Simulation summary

Formula & Space group & Theory & Principal EFG component V_zz at the Fe site [×10²¹ V/m²] & Electric field gradient asymmetry η at the iron nucleus \\
\hline
Sc5FeZn4 & P4/mmm & r²SCAN & 1.10 & 0.00 \\